Calculated properties

rev-vdW-DF2 predicts that Ir(EtCp)(chd) adsorbed on Ir(111) precovered with 5.6 CO per nm² (1.61 nm² cell, chd: 1,3-cyclohexadiene) has a net Bader charge of the adsorbate of 0.44 e, a Δφ on adsorption of -1.37 eV and an upper end of the adsorbate's harmonic vibrational spectrum of 3148 cm-1.
PBE0-D3(BJ)/SMD//B3LYP-D4 gives the reaction in which Br₂ in water oxidizes the germanium–silicon bond of the SiGe model cluster GeH₂(SiH₃)-SiH₃ (+3 explicit H2O, 1 M etchant, 1-step oxidation) (remark: this method missed its lab check; ωB97M-V's barriers for Ge and SiGe are far above those from measured etch rates) a Gibbs free energy barrier at 25 °C (largest rise from the reactants or any preceding minimum) of 81.1 kJ/mol and a log10 of the Eyring rate constant per bond (s⁻¹) at 25 °C and 1 M etchant of -1.4.
LDA on r2SCAN+rVV10 geometries predicts that a substrate-free Hf₀.₅Zr₀.₅O₂ film 5 cation layers thick, cut parallel to the (101) plane of the tetragonal P42/nmc crystal (hkl relative to a 3.6 Å × 3.6 Å × 5.2 Å cell, alternating Hf and Zr cation planes, each surface covered with 3 NH₃ per 45 Å² cell) (remark: not checked against measurements; it may have no barrier to the lower form; only metastable) has a surface energy σ (mean of both faces, relative to the crystal and free NH3 at 0 K) of 0.07 J m-2 and a relative energy ΔE taking the bulk m-phase (P21/c) and isolated NH₃ at 0 K as zero of 103.6 meV per cation.
ωB97M-V//ωB97X-D3(BJ) predicts that the gas-phase dissociation YCp2H⁻ → YCpH⁻ + Cp (remark: not checked against measurements) has an energy change on dissociation at 0 K of 4.22 eV.